{"compound": "antiparallel bilayer of H-WTe2 in AbA BaB stacking", "system": "sites lettered from the bottom, anions in capitals", "method": "HSE06 on r²SCAN+rVV10 geometries", "remark": "not checked against measurements", "theoretical Eg [eV]": 1.42}
{"compound": "clean Ti(0001)", "system": "surface Ti atom (bonded to H and 9 Ti; 0.1 Å below the adsorbate-free surface's top heavy atom; one of 2 alike) beside reacted SiMe3(NMe2) (split into C5H14NSi (on Ti) and H (on Ti)), coverage 0.84 per nm²", "method": "r²SCAN on r²SCAN+rVV10 geometries", "remark": "other products may be lower", "Q_Bader of Ti (ground state) [e]": 0.00, "Bader charge on Ti in the core-hole state, including the charge of the hole [e]": -0.58, "spread of initial-state Ti 2p3/2 binding-energy shifts over like sites (maximum minus minimum) [eV]": 0.11}
{"compound": "ZnO", "system": "S dopant on an O site (S_O), net spin 0 μB at charge +2 and 1 μB at charge +1", "method": "HISS", "remark": "one charge is never the lowest (negative U); one vibration describes it poorly; from an extrapolated curve; such values missed their lab check", "Huang–Rhys factor in charge state +2, starting from the geometry of charge state +1": 39, "Huang–Rhys factor in charge state +1, starting from the geometry of charge state +2": 96}
{"compound": "rutile SnO2", "space_group": "No. 136", "system": "Tc dopant on a Sn site (Tc_Sn), charge 0, spin 3/2, about D2h symmetry, nucleus: Sn with 6 O at 2.06 to 2.07 Å, 3.19 Å from the atom with the most spin, mean of 2 alike", "method": "HSE", "remark": "the isotropic part lacks core polarization", "isotropic ¹¹⁹Sn hyperfine coupling constant A_iso [MHz]": -179, "anisotropic ¹¹⁹Sn hyperfine coupling constant b (A∥ = a + 2b) [MHz]": -3.99}
{"compound": "bare GaN(10-10)", "system": "F atom (bonded to 2 Ga of the surface) of reacted NF3 (split into N2 (with N from the slab, on Ga) and 3 × F (on Ga)), coverage 1.01 per nm²", "method": "r²SCAN ΔSCF on r²SCAN+rVV10 geometries", "remark": "its lab check passed, but had no case like this; other products may be lower", "F 1s core-level binding energy (CLBE, from the surface's pre-adsorption vacuum level, aligned to one measured peak) [eV]": 690.55}
{"compound": "one Mn adatom on a bare (010)-oriented NiSi surface (Pnma cell with its shortest axis along b)", "method": "r²SCAN+rVV10", "remark": "this method missed its lab check on barriers; probably depends on the cell's size; the thin slab distorts; the surface is metastable, as it has a lower form", "adatom migration barrier for hopping in the second most favourable direction [eV]": 1.397}
{"compound": "Si", "system": "complex formed by substitutional Au and substitutional S (Au_Si–S_Si), charge 0, spin 1/2, about Cs symmetry, nucleus: Si with 3 Si at 2.32 to 2.36 Å and 1 Au at 2.38 Å, 2.38 Å from the atom with the most spin, mean of 2 alike", "method": "HSE", "remark": "the isotropic part lacks core polarization", "²⁹Si A-tensor principal component of least magnitude [MHz]": -94.4, "²⁹Si A-tensor principal component of second-largest magnitude [MHz]": -95.9, "largest-magnitude principal value of the ²⁹Si hyperfine tensor [MHz]": -160}
{"compound": "YAG (Y3Al5O12)", "system": "Cd dopant on an Y site (Cd_Y)", "method": "HSE", "remark": "a further charge may be stable; not checked against measurements", "lowest stable charge state q [e]": -1}
{"compound": "O vacancy near where SiO2 meets the (1-100) face of 4H-SiC", "system": "3.1 Å into the amorphous SiO2 from interface 1, at a site bonded to 2 Si", "method": "HISS", "remark": "one site in one model; shallow levels aren't counted", "q (stable for all EF in the 4H-SiC gap) [e]": 0.00}
{"compound": "SiHF2 adsorbed on Ir(100)", "method": "rev-vdW-DF2", "remark": "this method missed its lab check", "formation energy E_f with respect to gaseous HF, SiH4 and H2 [eV]": -3.84}
{"compound": "reaction Ni(CH2CHCH2)(Cp)* → Ni(Cp)* + CH2CHCH2* on Al-terminated NiAl(100)", "method": "rev-vdW-DF2", "remark": "this method missed its lab check; the saddle has no imaginary mode on a rigid slab; the barrier may be too low, as DFT didn't follow the whole path", "activation energy (Ea) relative to the adsorbed reactant state [eV]": 0.13, "transition-state level on the energy profile, with the gas-phase reactant as zero [eV]": -3.56}
{"compound": "orthorhombic TiSi", "space_group": "No. 62", "system": "Cu dopant on a Si site (Cu_Si)", "method": "RPBE on r²SCAN geometries", "remark": "not checked against measurements", "Cu impurity formation energy, referenced to bulk Cu and bulk Si [eV]": 1.19}
{"compound": "rhombohedral LaAlO3", "system": "complex formed by a Ca dopant on a La site and the H interstitial (Ca_La–H_i), charge 0, C1 symmetry, local vibrational mode: the 3rd highest of 3, a bend or wag of H across its bond to O", "method": "RPBE at r²SCAN's lattice", "harmonic frequency ω [1/cm]": 950}
{"compound": "an O vacancy with added N near the interface of orthorhombic HfO2(100) on amorphous SiO2", "system": "0.3 Å into the orthorhombic HfO2 from interface 1", "method": "HSE", "remark": "one site in one model; the defect moves or rebonds away from this site", "total spin magnetization in charge state +5 [μB]": 0.00, "minimum bond length at the N atom (N–O bond), charge state +5 [Å]": 1.199, "IAO charge of the N atom, charge state +5 [e]": 0.32}
{"compound": "single rhodium atom on the (0001) face of zinc", "method": "r²SCAN+rVV10", "remark": "this method missed its lab check on metal adatoms; the adatom is partly embedded, or the surface buckles under it", "ΔE_ads from the free atom (negative = exothermic) [eV]": -4.167}
{"compound": "the aqueous cleavage of the Si-N bond of SiF3-N(CH3)SiH3 (a cluster model of SiCN) by HF2⁻", "system": "3 further explicit waters, etchant at 1 mol/L, associative path", "method": "PBE0-D3(BJ)/SMD//B3LYP-D4", "remark": "this method missed its lab check", "Gibbs free energy of the third intermediate (adduct) relative to the separated reactants at 25 °C [kJ/mol]": -45.9, "ΔG(TS4) vs. separated reactants (Si-N breaks, H transfer, 25 °C) [kJ/mol]": -24.4, "ΔG of the product complex vs. separated reactants (25 °C) [kJ/mol]": -59.6}
{"compound": "adsorbate-free α-Al2O3(0001)", "system": "ordered monolayer of the thiol C18H38S (R-SH → RS* + H*, R = octadecyl, H* on a surface anion), 5.11 molecules per nm², 1 per cell", "method": "rev-vdW-DF2", "remark": "not checked against measurements", "reaction energy per molecule relative to the uncoated surface and gas-phase molecules (negative = favorable) [eV]": -2.78, "ΔE_rxn per unit area (vs uncoated surface + gas, negative if exothermic) [eV/nm²]": -14.2}
{"compound": "W/o-ZrO2/W stack in short circuit ((001)-oriented Pca2_1 film, (110)-oriented metal)", "system": "8 cation planes thick, bcc W strained to fit the film, abrupt single-domain model, polarization counted from cubic fluorite, with 1/2 O removed and 1/2 N added for each outermost cation at its top interface", "method": "LDA on r²SCAN+rVV10 geometries", "remark": "not checked against measurements", "polarisation-induced change in mean electron barrier Δφn (both interfaces, up state minus down state) [eV]": -0.21, "ΔE (Pup state minus P_down state) [J/m²]": -0.04}
{"compound": "amorphous Ga-Zn mixed oxide with a molar Ga-to-Zn ratio of 1:1", "system": "O atom (bonded to 2 Ga and 2 Zn; 3.46 Å from the defect) at an O vacancy holding one H (charge -1; as H on metal; the missing O was bonded to 2 Ga and 2 Zn; nearest metals Ga at 1.7 Å, Zn at 2.1 Å, Ga at 2.3 Å, Zn at 2.4 Å and Zn at 2.8 Å)", "method": "LAK on r²SCAN geometries", "remark": "such values missed their lab check; a learned potential made the glass; it may ionize in a larger cell; metals trap two of the electrons", "¹⁷O QCC (C_Q) [MHz]": -2.96}
{"compound": "zinc-blende GaAs", "space_group": "F-43m", "system": "interstitial Co, charge +1, spin 1, about Td symmetry, nucleus: As with 4 Ga at 2.47 to 2.49 Å and 1 Co at 2.83 Å, 2.83 Å from the atom with the most spin, mean of 6 alike", "method": "r²SCAN on HSE06 geometries", "CQ(⁷⁵As) [MHz]": 34.2, "spin-up minus spin-down electron count in the atom's Voronoi cell [electrons]": 0.005}
{"compound": "amorphous In-Ga oxide (In:Ga = 1:2)", "system": "Ga atom (bonded to 5 O and 1 H; to 5 O without the defect; 2.10 Å from the defect) at an O vacancy with two H 3.5 and 4.1 Å away (charge 0; as two H on metals; the missing O was bonded to 1 In and 2 Ga; the metals nearest to the vacant site are Ga at 2.0 Å, In at 2.0 Å, Ga at 2.3 Å, In at 3.0 Å and In at 3.5 Å)", "method": "HSE06 on r²SCAN geometries", "remark": "such values missed their lab check; a learned potential made the glass", "NQCC C_Q for Ga-71 [MHz]": -22.1}
{"compound": "In-Ga-Zn oxide (amorphous, 1:1:4 metal atomic ratio)", "system": "O atom (bonded to 1 In and 3 Zn; 3.86 Å from the defect) at interstitial H (charge +1; as a hydroxyl; nearest metals Zn at 2.4 Å, Zn at 2.5 Å, Zn at 2.5 Å, Zn at 2.7 Å and In at 3.2 Å)", "method": "r²SCAN", "remark": "such values missed their lab check; a learned potential made the glass; the sign means little, as η is near 1", "¹⁷O QCC (C_Q) [MHz]": -1.00, "quadrupolar asymmetry parameter ηQ": 0.94}
{"compound": "a single Al adatom at a B step (with a triangular microfacet) of Ru(0001)", "method": "GGA-PBEsol", "remark": "the same calculation in r2SCAN+rVV10 missed its lab check on metal adatoms", "adsorption energy at the step foot, relative to the free atom (negative = bound) [eV]": -5.266}
{"compound": "the reaction cyclo[C(CH3)(SiCl)CHCHCHCH]* → (MeCp)* + SiCl* on Si-terminated ZrSi2(021) (axes c < a < b)", "method": "optB88-vdW//rev-vdW-DF2", "remark": "the same calculation in rev-vdW-DF2 missed its lab check", "activation energy (Ea) relative to the adsorbed reactant state [eV]": 0.21}
{"compound": "monoclinic P21/c Hf0.25Zr0.75O2 with 12.5% cation-site La doping and 3.12% of O sites vacant for charge compensation", "system": "stress-free, one quasi-random Zr21Hf7La4O62 cell", "method": "r²SCAN+rVV10", "Q_Bader(La), mean [e]": 2.15, "Q_Bader(Zr), mean [e]": 2.67, "Q_Bader(Hf), mean [e]": 2.72, "Q_Bader(O), mean [e]": -1.35}
{"compound": "clean Ta(110)", "system": "N atom (in C6H18HfN3; bonded to 2 C and Hf) of the adsorbed product of the step Hf(NMe2)4 → Hf(NMe2)3* + NMe2*, coverage 0.81 per nm²", "method": "r²SCAN+rVV10", "remark": "the product may have lower forms", "shortest N-C bond distance [Å]": 1.44, "N-C bond length (max) [Å]": 1.45, "interatomic distance between bonded N and Hf atoms [Å]": 2.03, "vertical position with respect to the top non-H surface atom prior to adsorption [Å]": 4.0}
{"compound": "hexagonal Ti5Si3", "space_group": "No. 193", "system": "Mg solute, rich limits set by the pure elements or spontaneous vacancies, ignoring other compounds", "method": "PBEsol on r²SCAN geometries", "remark": "the same calculation in r2SCAN missed its lab check; this route is in doubt", "Q (V_Ti mechanism, equilibrium, Ti-rich, from the most stable site) [eV]": 5.65, "equilibrium activation energy for diffusion by the Ti vacancy mechanism, relative to its most stable site (Si-rich limit) [eV]": 4.31}
{"compound": "reactant-complex minimum on the gas-phase potential energy surface for the protolysis MoI4 + CH3CH(CH3)OH → Mo(CH3CH(CH3)O)I3 + HI", "system": "triplet", "method": "r²SCAN-D4//ωB97X-D3(BJ)", "remark": "not checked against measurements", "ΔH_298 with respect to the isolated reactants [kJ/mol]": -54.2}
{"compound": "CHCCHCCHO* + O* → CHCCHCCO* + OH* step on the (100) surface of Rh", "method": "harmonic transition-state theory on RPBE//rev-vdW-DF2", "log10 of the forward rate constant in site⁻¹ s⁻¹ at 200 °C and unit coverages": 3.9, "log10 of the forward rate constant in site⁻¹ s⁻¹ at 300 °C and unit coverages": 5.6, "log10 of the forward rate constant in site⁻¹ s⁻¹ at 400 °C and unit coverages": 6.8, "log10 of the reverse rate coefficient in s⁻¹ per surface site at 300 °C, for unit coverages of the reacting species": 1.5}
{"compound": "otherwise clean Si(001)-2×1", "system": "reaction I* + H* → HI(g) (recombinative desorption) at facing atoms of two dimer rows (Ge-I and Ge-H), 2.36 nm² cell", "method": "HSE06-D3(BJ)//r²SCAN+rVV10", "remark": "not checked against measurements; a state with two lone dangling bonds may have a lower, spin-polarized form", "reaction energy to the separated products [eV]": 2.14}
{"compound": "Au/graphene (single adatom) at 3% biaxial tension", "method": "transition-state theory on r²SCAN+rVV10", "remark": "this method missed its lab check on barriers; only a scale, as the barrier is under 3 kT", "hopping rate per path in the easiest direction at 25 °C [s⁻¹]": 1.7e+11, "hopping rate per path in the easiest direction at 100 °C [s⁻¹]": 2.2e+11, "hopping rate per path in the easiest direction at 250 °C [s⁻¹]": 3e+11, "hopping rate per path in the easiest direction at 400 °C [s⁻¹]": 3.5e+11}
{"compound": "α-cristobalite SiO2(101) surface with 4.9 single silanol groups per nm²", "system": "gain peak (mostly the C-C stretch of CH3 bonded to C) in the infrared difference spectrum (after less before, reacting groups only, field normal to the surface, 20 cm-1 line width) of the step O-H* + Mo(NtBu)2(NMe2)2 → O-Mo(NtBu)2(NMe2)* + HNMe2, 1.6 nm² cell", "method": "r²SCAN+rVV10", "remark": "such values missed their lab check in r2SCAN+rVV10; the product may have lower forms", "harmonic frequency ω [1/cm]": 1231}